| compound | symmetry | system | theory | remark | result |
|---|---|---|---|---|---|
| gas-phase reaction GaH2(NH2) → GaH + NH3 | - | - | ωB97M(2)//PBE0-D3(BJ) | not checked against measurements | enthalpy of activation at 298 K (one step) 269.3 kJ/mol |
| initially bare TiN(100), then modified (N replaced by 2 O: 1.4 per nm²) | - | recoil ejection of TiO from the surface, kick along the outward normal to the group TiO as a whole, which has 4 Ti-N and 1 Ti-O bonds to the surface and whose Ti lies 1.65 Å below the highest atom, 0.71 nm² cell at 0 K | DFT-r2SCAN | - | mean length of its Ti-N bonds to the surface (before the kick) 2.28 Å; r(Ti–O) of the bond to the substrate prior to the kick 2.21 Å; Ti-O bond length within the group (before the kick) 1.66 Å; Q_Bader(group) before recoil 1.01 e; net Bader charge of the kicked titanium atom prior to recoil 1.96 e; average QTAIM charge of the N atoms directly bonded to it before the impulse -1.70 e |
| reaction Ru(CH3)Cp(CO)* → Ru(CH3)(Cp)* + CO* on Ru(0001) | - | - | harmonic transition-state theory on optB88-vdW//rev-vdW-DF2 | the same calculation in rev-vdW-DF2 missed its lab check on barriers | log10 of the forward rate constant in s⁻¹ at 200 °C 11.9; log10 of the forward rate constant in s⁻¹ at 300 °C 12.2; log10 of the forward rate constant in s⁻¹ at 400 °C 12.4; log10 of the backward rate constant in site⁻¹ s⁻¹ at 300 °C and unit coverages 7.2 |
| damiaoite (PtIn2) | - | (111) top surface, current in that plane and perpendicular to [10-1], single crystal with fully diffuse surfaces | r²SCAN + a Boltzmann size-effect model | not checked against measurements; its bulk resistivity comes from a calculation that missed its lab check | 295 K resistivity of a 5 nm-thick film 15.8 micro-ohm cm; 295 K resistivity of a 10 nm-thick film 10.7 micro-ohm cm; 295 K resistivity of a 20 nm-thick film 8.06 micro-ohm cm |
| perovskite-phase SrTiO3 with 2 interstitial hydrogen and 1 strontium vacancy for every 4 formula units | - | lowest arrangement found, stress-free, space group Cm, pseudocubic axes a ≤ b ≤ c | r²SCAN+rVV10 | not checked against measurements | lattice parameter a 3.873 Å; cell parameter along the b axis 3.874 Å; lattice parameter c 3.957 Å; unit-cell volume per formula unit (V/Z) 59.38 Å³; avg. ∠M–X–M (X = anion linking MX₆ octahedra) 162.1 °; largest departure of a unit-cell angle from 90° 0.1 ° |
| an SnS-type monolayer of GeS | - | at -4% biaxial strain, uniform polarization reversal at fixed lattice | DFT-r2SCAN | not checked against measurements; the gap closes away from the polar form, so it's sensitive to the k-mesh | E_barrier (polarization switching) 573.51 meV per 4-atom cell |
| the reaction NH3* → NH2* + H* on Mo(110) precovered with 2.9 (CH3)3CN per nm² | - | 1.75 nm² cell | harmonic transition-state theory on r²SCAN+rVV10//rev-vdW-DF2 | the same calculation in rev-vdW-DF2 missed its lab check on clean surfaces' barriers | log10 of the forward rate constant in s⁻¹ at 200 °C 6.9; log10 of the forward rate constant in s⁻¹ at 300 °C 7.9; log10 of the forward rate constant in s⁻¹ at 400 °C 8.6; log10 of the backward rate constant in site⁻¹ s⁻¹ at 300 °C and unit coverages -2.0 |
| indium gallium zinc oxide | P2/m | Fe incorporated on the Ga sublattice, Ga and Zn ordered in rows, charge +1, spin 2, about Cs symmetry, nucleus: In with 6 O at 2.13 to 2.33 Å, 3.66 Å from the atom with the most spin, mean of 2 alike | r²SCAN on HSE06 geometries | - | net unpaired spin inside the atomic Voronoi polyhedron 0.003 electrons |